Simulation summary

According to HISS, ordered FrCs$_{1.5}$Rb$_{0.5}$H$_{3}$ (Cm, No. 8) has a calculated E$_{gap}$ of 3.5 eV.

At the DD-r2SCANH level, In2Al2P3As (R3m) (-1.5% biaxial strain in the (0001) plane) shows a calculated E$_{gap}$ of 1.5 eV.

At the r2SCAN+D3(BJ)-ATM level, ScAlWO$_{6}$ (P$\bar{3}$1c, No. 163) shows a calculated E$_{gap}$ of 2.8 eV.

According to HSE06, SrTiF$_{5}$ (C2/c, No. 15) has a calculated E$_{gap}$ of 3.3 eV.

At the r2SCAN level, Ca$_{6}$GeO$_{8}$ (Fm$\bar{3}$m, No. 225) (with the lattice vectors of Sr$_{6}$GeO$_{8}$) shows a calculated E$_{gap}$ of 2.4 eV.

According to TASK, ordered Cs$_{0.5}$Rb$_{0.5}$PF$_{4}$ (C2, No. 5) (with the lattice vectors of CsRbAs$_{2}$F$_{8}$) has a calculated E$_{gap}$ of 6.0 eV.

At the B3LYP level, Ca$_{3}$SeC$_{3}$ (P$\bar{6}$m2, No. 187) (uniaxial ε_[0001] = -2.25%, ε$_{⊥}$ = 0) shows a calculated E$_{gap}$ of 2.5 eV.

At the HISS level, TaSi (I4$_{1}$md, No. 109) shows a calculated E$_{gap}$ of 0.0 eV.

According to DD-RSH-CAM, monoclinic NO$_{2}$ (at a pressure of 2 GPa) has a calculated E$_{gap}$ of 6.8 eV.

According to HSE12s, Cd2InBi (P4/mmm) has a calculated E$_{gap}$ of 0.0 eV.

According to PBE0, LaYO$_{3}$ (P$\bar{6}$m2, No. 187) has a calculated E$_{gap}$ of 3.9 eV.

Measurements on PdSe (B34, P42/m) find a band gap of 0.2 eV (polycrystal, thermal gap, n-type). At the HSE06 level, PdSe (P4$_{2}$/mmc, No. 131) shows a calculated E$_{gap}$ of 0.0 eV.